Task: estimate the r²SCAN result for MnFe$_{4}$Co$_{5}$ in No. 123.
Answer: lattice mismatch strain with MgAl$_{2}$O$_{4}$(001) for the best simple match that retains symmetry 0.6 %